## Sb2SSe2 (#160), As-on-S substitution, 1 in every 7 substituted
SevenNet-l3i5 (machine-learned potential) results
remark: doubtful: it includes the strain energy of another functional's geometry
energy of substitution: 0.43 eV

## Sr4OCl6 (P63mc), K substituting for Sr (10-fold site), 1 in 16
r2SCAN results
energy of substitution: 4.19 eV

## V-Al-Sn compound V6AlSn (#200), Zn-on-Al substitution, 1 in every 4 substituted
PBEsol results
energy of substitution: 0.87 eV

## calcium rhodium phosphide CaRh4P3 (#123), Fe-on-Rh substitution, 1 in every 16 substituted
MACE-MPA-0 (machine-learned potential) results
energy of substitution: 0.58 eV

## two-layer pseudowollastonite (CaSiO3) (C2/c), Mg substituting for Ca (site 2 of 2), 1 in 6
HSE06 results
energy of substitution: 1.80 eV

## G-phase Al16Co7Ti6, Sc-on-Ti substitution, 1 in every 6 substituted
PET-OMat-S (machine-learned potential) results
energy of substitution: -0.14 eV

## Sr-Mg-Pt compound SrMg2Pt (#160), Au-on-Pt substitution, 1 in every 8 substituted
BEEF-vdW results
remark: doubtful: it includes the strain energy of another functional's geometry
energy of substitution: 0.61 eV

## hafnium titanium palladium arsenide Hf2TiPd4As4 (#1), Sc-on-Hf substitution (15-fold site), 1 in every 6 substituted
r2SCAN results
energy of substitution: -0.64 eV

## V-W-Mo compound VW5Mo6 (#71), Pb-on-Mo substitution (next to 2 V and 6 W), 1 in every 12 substituted
PET-OMAD-S (machine-learned potential) results
energy of substitution: 3.05 eV

## layered lithium niobite, Pt-on-Li substitution, 1 in every 8 substituted
BEEF-vdW results
energy of substitution: 5.72 eV

## Ba-Ag compound Ba3Ag2 (#148), Au-on-Ag substitution, 1 in every 12 substituted
r2SCAN results
energy of substitution: -1.11 eV

## zirconium molybdenum nitride ZrMoN2 (#187), S-on-N substitution (next to 3 Mo and 2 Zr), 1 in every 16 substituted
r²SCAN+SOC results
energy of substitution: 0.79 eV